Calculated properties

Formula  Symmetry  Case  Method  Remark  Result
amorphous HfO₂ with 6.7 OH/nm²  -  reaction O-H* + MoO2Br2 → O-MoO2Br* + HBr, 1.19 nm² surface unit cell  HSE06-D3(BJ)//r²SCAN+rVV10  not checked against measurements; one patch of a glass that a learned potential made  reaction energy before product desorption, relative to the separated reactants -1.58 eV; overall energy change of reaction from isolated reactants to isolated products -1.27 eV; ΔE_des (gaseous product) 0.32 eV
bulk InP (F-43m) in which Si substitutes for 6.25% of the P (N_Si = 1.2×10²¹ cm⁻³)  -  periodic impurity array (q = 0), undoped r2SCAN+rVV10 latt. params., w/o SOC  HSE06 on r²SCAN geometries  not checked against measurements  free-hole density normalized to the dopant density (p/N_dop) 1; calculated band gap of the pristine host 1.389 eV
isolated Si⁰–Cs⁰ atom pair  -  lowest electronic state identified  scalar-relativistic r²SCAN  -  ΔE from the lowest to the next-lowest electronic configuration found at R = 0.3 Å 0.64 eV; ΔE from the lowest to the next-lowest electronic configuration found at R = 0.4 Å 0.75 eV; ΔE from the lowest to the next-lowest electronic configuration found at R = 0.45 Å 0.80 eV; ΔE from the lowest to the next-lowest electronic configuration found at R = 0.5 Å 0.39 eV; ΔE from the lowest to the next-lowest electronic configuration found at R = 0.7 Å 0.50 eV; ΔE from the lowest to the next-lowest electronic configuration found at R = 0.8 Å 0.03 eV
tetragonal CuAl₂  I4/mcm  vacancy-mediated migration of manganese, substitutional on the Al site, paired with V_Al  RPBE on r²SCAN geometries  not checked against measurements  vacancy–solute binding energy, positive for attraction 0.31 eV
amorphous SiO₂ with 4.1 OH/nm²  -  reaction O-H* + (O)2Si(SiCl3)Cl* → (O)3Si(SiCl3)* + HCl (later ligand exchange; following O-H* + Si2Cl6 → O-Si(SiCl3)Cl2* + HCl and then O-H* + O-Si(SiCl3)Cl2* → (O)2Si(SiCl3)Cl* + HCl; the grafted Si is bonded to two O of the surface; SiCl3 = trichlorosilyl), surface cell area 1.45 nm²  transition-state theory on rev-vdW-DF2//r²SCAN+rVV10  r2SCAN+rVV10 missed its lab check on barriers; may be largely strain; one patch of a glass that a learned potential made  base-10 logarithm of the barrier-crossing rate constant in s⁻¹ at 100 °C -22.6; base-10 logarithm of the barrier-crossing rate constant in s⁻¹ at 200 °C -15.2; base-10 logarithm of the barrier-crossing rate constant in s⁻¹ at 300 °C -10.5; base-10 logarithm of the barrier-crossing rate constant in s⁻¹ at 400 °C -7.1
bare Ru(0001)  -  HfCl4 adsorbed on a full inhibitor layer of trimethoxy(propyl)silane (bound by Si(nPr)(OMe)3 → SiC6H15O3* + ½ H2; 1.9 per nm²), 1.57 nm² cell, gas at 10 Pa  transition-state theory on rev-vdW-DF2//r²SCAN+rVV10  not checked against measurements; with estimated vibrations  common logarithm of the fraction of sites occupied by the intact molecule at equilibrium at 250 °C, disregarding reactions -6.6
undercoordinated Si site (three C neighbors, one dangling bond) to which H has been added near the boundary between SiO₂ and 4H-SiC(11̄00)  -  interface 2, 0.4 Å inside the 4H-SiC  TASK  one site in one model; one charge is only metastable; a lower structure may be missing; the defect moves or rebonds away from this site; the same calculation in HSE06 missed its lab check  Et − Ev (+1/0), 4H-SiC -0.04 eV
β-Si₃N₄  -  lead dopant on a silicon site (PbSi), charge -2, atom: N with 2 Si at 1.62 Å, 1.8 Å from the defect  r²SCAN ΔSCF  such values missed their lab check  nitrogen 1s core-electron binding energy minus its value at the same site in the defect-free lattice -3.55 eV; N 1s core-level shift with respect to the site-averaged pristine bulk value -3.85 eV; initial-state contribution to the N 1s core-level shift relative to the same site in the perfect crystal -3.39 eV; final-state relaxation contribution to the N 1s BE shift from the perfect-lattice value at the same site -0.16 eV
polar orthorhombic (Pca21) Hf₀.₅Zr₀.₅O₂ with Ce on 12.5% of the cation sites  -  cell and ions relaxed to zero stress, single Hf₁₄Zr₁₄Ce₄O₆₄ SQS cell, single-domain state, 1 along the long axis, 3 along P measured from the fluorite phase  DFT (PBEsol)  not checked against measurements  e33 -1.53 C/m2; e31 -1.33 C/m2; e32 -1.45 C/m2; e15 -0.15 C/m2; e24 0.72 C/m2
amorphous Si2N2O  -  reaction Si-N + H2 → Si-H + H-N of one molecule with one Si-N bond, at one 1.77 Å bond picked for a low transition state, with the attacked Si bonded to 4 N, and the leaving N to 3 Si at angles of 120° and 132° to the bond  rev-vdW-DF2 on r²SCAN+rVV10 geometries  not checked against measurements; a learned potential made the glass  energy of the pre-reaction complex relative to the gas-phase molecule and the bare glass 0.58 eV
bare tungsten(110)  -  reaction Mo(cht)(CO)3 → C10H7MoO3* + H* (by C-H scission; Mo(cht)(CO)3 = tricarbonyl(cycloheptatriene)molybdenum) at a full inhibitor layer of bis(dimethylamino)dimethylsilane (bound by SiMe2(NMe2)2 → SiC4H12N* + C2H6N*; 1.3 per nm²), 1.48 nm² surface unit cell  r²SCAN+rVV10  the inhibitors move aside, over an unknown barrier  transition-state Bader charge of the reacting C atom -0.33 e; transition-state Bader charge of the reacting H atom -0.15 e
bare copper(111)  -  reaction triazole → C2H3N3* (with its ring open; triazole = 1,2,4-triazole), 0.88 nm² surface unit cell  r²SCAN+rVV10  -  N-N distance at the transition state, for a bond that the reaction breaks 1.88 Å; minimum possible magnitude of the transition state's imaginary frequency 810 1/cm
InGaZnO₄ (amorphous, low density, 4.75 g/cm³)  -  Ga atom (bonded to 4 O; 3.95 Å from the defect) at an O vacancy holding two H (charge +2; as one H on metal and a hydroxyl; the missing O was bonded to 1 Ga and 2 Zn; nearest metals Ga at 1.8 Å, Zn at 2.5 Å, Zn at 2.8 Å, In at 3.1 Å and Ga at 3.7 Å)  DFT (r2SCAN)  not checked against measurements; a learned potential made the glass; without the cell's charged background, about 0.2 eV higher per unit of positive charge; with the core hole its sign may differ  ΔEB(Ga 1s, initial state) with respect to the pristine-film Ga average -0.25 eV; initial-state chemical shift of the Ga 1s XPS binding energy from the same atom's defect-free value 0.29 eV
polar dissociation of an isolated Si(SH)₄ molecule to Si(SH)₃⁺ and SH⁻ by electron impact  -  -  r²SCAN-D4//ωB97X-D3(BJ)  not checked against measurements  0 K thermochemical threshold energy 8.07 eV
free-standing (001) slab of polar orthorhombic (Pca21) Hf₀.₅Zr₀.₅O₂ with 6 cation layers  -  polar axis c, Hf and Zr in alternate planes, with 1 × (O replaced by N on the positive face and O replaced by F on the negative face) per 26 Å² cell  r²SCAN+rVV10  not checked against measurements  ECN of cation layer 1 from the P+ surface 5.0; ECN of cation layer 2 from the P+ surface 6.7; ECN of cation layer 3 from the P+ surface 6.7; ECN of cation layer 4 from the P+ surface 6.8; ECN of cation layer 5 from the P+ surface 6.7; ECN of cation layer 6 from the P+ surface 5.8
bcc Mo(110) / Al-terminated Cmmm Al2Ti(001) junction  -  stack order bottom → top, 14:4 coincidence-lattice match, strained by at most 2.4%, twist angle 5° between consecutive crystals' close-packed rows  DFT (r2SCAN)  an idealized interface  net charge per unit area of the bottom Mo from Bader analysis -4.6 e/nm²; net Bader charge per area of the upper Al₂Ti 4.6 e/nm²
α-Al₂O₃  -  carbon-nitrogen pair (CO–NO), charge +2, spin 1/2, about C1 symmetry, nucleus: Al with 5 O at 1.84 to 1.99 Å and 1 C at 2.15 Å, 2.15 Å from the atom with the most spin  hybrid DFT (HSE06)  the isotropic part lacks core polarization  ²⁷Al Fermi contact coupling A_iso 32.0 MHz; ²⁷Al dipolar hyperfine coupling b (A∥ = a_iso + 2b) 6.54 MHz
CH₃N(CH₂)CH₂* dissociation into CH₃NCH₂* and CH₂* on the Al/Sc-terminated Al₃Sc(111) surface  -  -  optB88-vdW//rev-vdW-DF2  not checked against measurements  surface reaction energy ΔE, each adsorbate in its own cell -0.93 eV
p(2×1)-O/Mo(110) (0.5 ML, threefold hollow)  -  surface Mo atom (bonded to 2 O and 10 Mo, and to C of the adsorbate; 1.0 Å below the adsorbate-free surface's top heavy atom) beside intact adsorbed tricarbonyl(1,3-cyclohexadiene)ruthenium, coverage 0.89 × 10¹⁴ cm⁻²  r²SCAN ΔSCF on r²SCAN+rVV10 geometries  its lab check passed, but had no case like this; at best metastable, as a reacted form is lower  binding energy of the Mo 3d5/2 photoemission line (zero at the Fermi level, calibrated using one measured line) 228.22 eV; ΔBE(Mo 3d5/2) vs. the substrate peak 0.33 eV; initial-state contribution to the substrate-referenced molybdenum 3d5/2 binding-energy shift 0.39 eV; relaxation contribution to the Mo 3d5/2 chemical shift with respect to the substrate peak -0.06 eV
five-coordinate site of GaF₃(011̄2)  -  reaction Ga* + 3 F* + 2 H(Me2amd)(g) → Ga vacancy + GaF(Me2amd)2(g) + 2 HF(g) (Me2amd = N,N'-dimethylacetamidinate) at a top Ga atom (originally bonded to 5 F), surface unit cell of 2.01 nm²  RPBE//r²SCAN+rVV10  r2SCAN+rVV10 missed its lab check on which materials etch  overall reaction energy per removed atom 2.25 eV
O vacancy plus 2 H near the a-SiO₂/a-InGaZnO₄ heterointerface, model 2  -  3.2 Å deep in a-InGaZnO₄, measured from interface 1  hybrid DFT (HSE06)  one site in one model; the passivant doesn't stay bonded at the defect  integrated spin density in charge state +3 1 μB; maximum on-site spin moment from Hirshfeld partitioning, on Ga, charge state +3 0.49 μB
pseudomorphic Ru on Os(0001)  -  2 monolayers  r²SCAN+rVV10  -  workfunction 5.10 eV; nearest-neighbour distance between first-layer atoms and substrate Os atoms 2.66 Å; q_Bader per atom (first layer) 0.10 e; unsigned Hirshfeld spin moment per atom in the outermost layer 0.00 μB; surface d-band center vs. EF, top layer -1.53 eV
Al3Li  Pm-3m  Al on Li's site paired with interstitial Li, lowest such form found  r²SCAN + dilute-defect thermodynamics  not checked against measurements  effective formation energy at 300 °C in the stoichiometric crystal 2.36 eV; effective defect formation energy E_f,eff from the local Arrhenius slope of concentration at 300 °C, off-stoichiometric with 0.2 at.% excess Al 2.33 eV; effective defect formation energy E_f,eff from the local Arrhenius slope of concentration at 300 °C, off-stoichiometric with 0.2 at.% excess Li 2.39 eV
AsH₂⁻ formation by electron attachment to gas-phase AsH₂I with loss of a neutral iodine atom  -  -  B2GP-PLYP-D3(BJ)//ωB97X-D3(BJ)  not checked against measurements  0 K thermochemical threshold energy 0.90 eV